Simulation summary

r2SCAN+rVV10 gives one triplet O2 molecule in Nb₂O₅ (amorphous) (at one cell's bottleneck, in a ring of 7 Nb and 7 O atoms, centred 2.05 Å from the nearest atom of the undisturbed glass, closest contact O to O 2.31 Å) (remark: a learned potential made the glass; bonds of the glass change; the search can miss sites where the gas takes an electron or reacts) a jump distance of 4.9 Å, a largest net host-atom displacement for the hop across the barrier of 0.6 Å, a ΔE‡ for that one hop from the shallower to the deeper site (coarser settings) of 0.18 eV and a single-jump E_a from the more stable side (coarser settings) of 0.95 eV.
HSE06 (partly with r2SCAN force constants) + T-matrix predicts that a Mg dopant on an In site in zinc indium gallium oxide (ZnInGaO₄) [R3m] (ordered model, q = -1) (remark: not checked against measurements; the defect's scattering is probably a little low; a charged defect's resonance can depend on the cell's size; the real, disordered material conducts heat much less well) has a lowest resonance frequency in phonon scattering from the phase shifts, including broad resonances of 4.1 THz.
G₀W₀@r2SCAN + r2SCAN relaxation energies gives interstitial Si in Al8SbAs7 [F-43m] (an ordered alloy) (remark: a lower state may be missing; a charge may not be stable; not converged with the cell's size; not checked against measurements) a (2+/+) charge transition level above the VBM of 1.24 eV and a (+/0) charge transition level above the VBM of 1.25 eV.
HSE06 ΔSCF on r2SCAN+rVV10 geometries gives a surface Hf atom (bonded to 6 O; 0.8 Å below the adsorbate-free surface's top heavy atom) beside intact adsorbed HCOOH on bare m-HfO₂(001) surface (at a coverage of 0.95/nm²) (remark: its lab check passed, but had no case like this; the surface is metastable, as it has a lower form; its calibration, in a metal, may not carry over; at best metastable, as a reacted form is lower; a bond of the surface opens; less sure for a transition metal in a compound) a Hf 4f7/2 binding energy (referenced to the vacuum level of the adsorbate-free surface, calibrated to one measured line) of 22.29 eV.